clean Si(111) 2×2, adatom/rest-atom reconstructed, surface Si atom (bonded to 3 Si, and to Cl of the adsorbate; 1.2 Å below the adsorbate-free surface's top heavy atom) beside reacted MoO2Cl2 (split into ClMoO2 (on Si) and Cl (on Si)), adsorbate coverage of 0.65 per nm²; PBEsol ΔSCF on r²SCAN+rVV10 geometries (remark: its lab check passed, but had no case like this; the real surface's full reconstruction is left out; other products may be lower; less sure, as electrons probably drifted into a level that the hole pulls down); E_B(Si 2p3/2) (adsorbate-free surface E_vac = 0, calibrated to one experimental line): 105.00 eV; Si 2p3/2 CLS relative to the substrate component: 0.77 eV
bare β-Si3N4(0001), surface Si atom (bonded to 3 N, and to C of the adsorbate; 0.2 Å below the adsorbate-free surface's top heavy atom; Si-N 1.61 to 1.79 Å, Si-adsorbate C 1.95 Å) beside reacted hexafluorobutadiene (split into C2F3 (on N and Si), C2F2 (on N and Si) and F (on Si)), coverage 0.67 per nm²; r²SCAN ΔSCF on r²SCAN+rVV10 geometries (remark: its lab check passed, but had no case like this; the surface is metastable, as it has a lower form; other products may be lower); E_B(Si 2p3/2) (adsorbate-free surface E_vac = 0, calibrated to one experimental line): 106.26 eV; Si 2p3/2 CLS relative to the substrate component: -0.55 eV; initial-state part of BE(Si 2p3/2) − BE(substrate Si 2p3/2): -0.59 eV; final-state term of ΔE_B(Si 2p3/2) relative to the substrate peak: 0.04 eV
bare Si0.5Ge0.5(100), with buckled dimers (p(2×2)), surface Si atom (bonded to 2 Si and Ge, and to Cl of the adsorbate; 0.7 Å below the adsorbate-free surface's top heavy atom) beside reacted AlMe2Cl (split into CH3AlCl (on Ge and Si) and CH3 (on Si)), coverage 0.82 per nm²; HSE06 ΔSCF on r²SCAN+rVV10 geometries (remark: its lab check passed, but had no case like this; one random arrangement of the alloy; other products may be lower); E_B(Si 2p3/2) (adsorbate-free surface E_vac = 0, calibrated to one experimental line): 105.09 eV; Si 2p3/2 CLS relative to the substrate component: 0.86 eV